r2SCAN+SOC gives the Ti<sub>2</sub>NbRh<sub>3</sub>(110) surface [P4/mmm, #123] (8.2 Å thick film) a workfunction of 4.27 eV.

AM05 gives the La<sub>2</sub>Ag<sub>2</sub>O<sub>5</sub>(100) surface [C2/m, #12] (18.4 Å thick film) a workfunction of 4.85 eV.

WC predicts that a (10-11) film of Al (~11 Å thick, outermost Al replaced by Co) has a workfunction of 4.29 eV.

r2SCAN predicts that a (001) film of Ti2Nb (about 13 Å thick, with Hf for the outermost Ti) has a workfunction of 3.27 eV.

mBEEF predicts that a (110) film of Y3Zn2Ga (about 8 Å thick) has a workfunction of 3.74 eV.

rMS-RPBEl gives the (100) surface of Ca2Ag3In2 [C2/m] (5.1 Å film) a workfunction of 3.17 eV.

HSE06 predicts that a (101) film of Ti<sub>2</sub>Ni (≈14-Å-thick layer, film plane {310} in the underlying cubic frame, outermost Ti exchanged for Sc) has a workfunction of 2.75 eV.

HSE06 predicts that a (010) film of Mg<sub>2</sub>NiGa<sub>3</sub> (~8 Å thick, indexed on the ordered crystal's axes, outermost Mg replaced by In) (remark: doubtful) has a workfunction of 4.13 eV.